Computed values

r2SCAN predicts that monoclinic magnesium protactinium nitride Mg5PaN5 (No. 12) has a Mg–N nearest-neighbor distance of 2.08 Å and a Pa–N nearest-neighbor distance of 2.22 Å. r2SCAN predicts that Ta3Ir4Zn (P4/mmm) has an Ir–Zn nearest-neighbor distance of 2.65 Å and a Ta–Ir nearest-neighbor distance of 2.72 Å. r2SCAN predicts that trigonal Ta-W compound Ta2W (No. 164) has a Ta–W nearest-neighbor distance of 2.79 Å. r2SCAN predicts that tetragonal Sc-Pd-Al compound Sc3PdAl12 (No. 123) has a distance between nearest aluminum atoms of 2.75 Å, a Pd–Al nearest-neighbor distance of 2.75 Å and a Sc–Al nearest-neighbor distance of 2.87 Å. r2SCAN+rVV10 predicts that monoclinic CuIn2Se2S2 (No. 5) has a Cu–S nearest-neighbor distance of 2.27 Å, a Cu–Se nearest-neighbor distance of 2.40 Å and an In–S nearest-neighbor distance of 2.48 Å. r2SCAN+rVV10 gives C16H14Cl3N3O (P-1) a H–Cl nearest-neighbor distance of 2.14 Å. r2SCAN predicts that monoclinic calcium cerium protactinium nitride Ca3Ce2PaN6 (No. 12) has a Pa–N nearest-neighbor distance of 2.33 Å, a Ce–N nearest-neighbor distance of 2.46 Å and a Ca–N nearest-neighbor distance of 2.57 Å. r2SCAN+rVV10 gives C10H17N3O5S (P21) a C–S nearest-neighbor distance of 1.71 Å.